RaCd2P2 [I4/mmm] by PBEsol → average volume per atom 24.6 Å³/atom
Ba2FeCu3Ga10 [Cm] by HSE06 → average volume per atom 18.8 Å³/atom
Co2Ni3 [C2/m] by r2SCAN+rVV10 → average volume per atom 10.5 Å³/atom
Ca2ZrPbO6 [R3] by r2SCAN → average volume per atom 13.7 Å³/atom
Au9CuAg2 [Cmmm] by r2SCAN → average volume per atom 17.0 Å³/atom
CsKAs3 [Fmmm] by r2SCAN+D4 → average volume per atom 35.7 Å³/atom
Ni3Zn3Ga [R-3m] by r2SCAN → average volume per atom 12.9 Å³/atom
Ti2ZnAl3 [P63/mmc] by PBEsol → average volume per atom 15.3 Å³/atom
Ba3MgGe2 [Ibam] by r2SCAN → average volume per atom 35.2 Å³/atom
Hf3Zr2CN4 [I4/mmm] by PBEsol → average volume per atom 11.7 Å³/atom
BaCuZn2 [R-3m] by r2SCAN → average volume per atom 23.4 Å³/atom
InB3N4 [P3m1] by HSE06 → average volume per atom 7.9 Å³/atom